Calculated properties

The Zn_Cu–F_Cu defect pair in Cu (Fm-3m, cubic) (supercell with 108 lattice sites) was studied in r²SCAN (remark: this method missed its lab check on indium's pairs in Cu and Ag), where its binding energy (of the most stable configuration found, positive if they attract) equals 0.093 eV.